rhombohedral CeNF [R$\bar{3}$m] by MACE-MPA-0 (machine-learned potential) -> V/N 15 Å3/atom
KScRu2O6 [P4/mmm], at 12 GPa by AM05 -> V/N 11 Å3/atom